Within PET-MAD-S 1.6 (machine-learned potential), RuZrTe (F4̄3m) is found to have a compression modulus of 142 GPa.
IrPbCsH₆ (P3m1) was studied in PBEsol, where its compression modulus equals 20 GPa.
Hf₄SiP (I422) was studied in SevenNet-0 (machine-learned potential), where its compression modulus equals 167 GPa.
TlCu3SeS (C2/m) was studied in PBEsol, where its compression modulus equals 46 GPa.
IrGe (R-3m) was studied in PBEsol, where its compression modulus equals 189 GPa.
Within MACE-MPA-0 (machine-learned potential), Sc3AlO6 (R-3) is found to have a compression modulus of 167 GPa.
ZrHgAg₂Te₄ (I4̄2m) was studied in PBEsol, where its compression modulus equals 46 GPa.
Within PBEsol, CsAuMgTe2 (Cmme) is found to have a compression modulus of 18 GPa.
CuAuZr₂ (P4/mmm) was studied in PBEsol, where its compression modulus equals 141 GPa.
CaH₂CdO₂Cl₂ (P3m1) was studied in PBEsol, where its compression modulus equals 44 GPa.
Within PET-OMat-S (machine-learned potential), RuSrSi₃ (I4mm) is found to have a compression modulus of 97 GPa.
Within PET-OMat-S (machine-learned potential), MgSc2SnN4 (I-42m) is found to have a compression modulus of 124 GPa.
MgCdZn2Se4 (R3m) was studied in PBEsol, where its compression modulus equals 56 GPa.
Within PBEsol, Ca₃Sr₂BaAs₆ (R32) is found to have a compression modulus of 44 GPa.
In₂Sc₃La₂N₇ (R3m) was studied in MACE-MPA-0 (machine-learned potential), where its compression modulus equals 160 GPa.
Li₄BaAs₂ (R3̄m) was studied in PET-OMat-S (machine-learned potential), where its compression modulus equals 34 GPa.
Ta4CO (C2/m) was studied in SevenNet-0 (machine-learned potential), where its compression modulus equals 250 GPa.
Within PBEsol, GaSc₂YN₄ (Pmmm) is found to have a compression modulus of 198 GPa.
Within PBEsol, AlInGa4P2Sb4 (Cm) is found to have a compression modulus of 56 GPa.
Al₄NP₂As (Amm2) was studied in PET-OMAD-S (machine-learned potential), where its compression modulus equals 89 GPa.
TaGeSb (P4/nmm) was studied in HSE06, where its compression modulus equals 143 GPa.
Cd₆SeTe₅ (P4̄m2) was studied in PBEsol, where its compression modulus equals 43 GPa.
ordered HgS₀.₈Te₀.₂ (I4̄) was studied in PBEsol, where its compression modulus equals 55 GPa.
SnZnK₂Te₄ (I4̄2m) was studied in PBEsol, where its compression modulus equals 20 GPa.